* Li3Fe3PdO8 (R-3m): r²SCAN heat of formation -1.63 eV per atom
* BeLa2P2Te (P-6m2): optB88-vdW heat of formation -1.01 eV per atom
* InGaSb2 (P3m1): LDA heat of formation -0.10 eV per atom
* SnGeSi2Se8 (Imm2): GGA-PBE heat of formation 0.01 eV per atom